Simulation summary

H3Si-N(CH3)2 adsorbed on the bare (110) surface of GaP, molecular adsorption, coverage 0.80 nm⁻²
functional: r²SCAN+rVV10
shortest N_ads–Ga_surf bond distance: 2.17 Å
maximum change in Si–N bond length upon adsorption: 0.090 Å
maximum change in C–N bond length upon adsorption: 0.039 Å
maximum change in Si–H bond length upon adsorption: -0.014 Å